Calculated properties

Compound; Space group; Functional; Result
RbHgAuSe2; P2/c; r2SCAN+rVV10; "Bader volume averaged over Rb sites 29.0 Å3; Bader volume averaged over Hg sites 24.3 Å3; Bader volume averaged over Au sites 29.9 Å3; Bader volume averaged over Se sites 33.1 Å3"
Rb2Cs2OI2; I4/mmm; HSE06; theoretical band gap 2.36 eV
TiAgIn; Cmcm; r2SCAN; net spin moment 0.00 μ_B/atom
Ca5AgSn4 intermetallic; P4/mmm; r2SCAN; "reflectance at 450 nm 39 %; reflectance at 550 nm 60 %; reflectance at 633 nm 69 %; reflectance at 650 nm 71 %"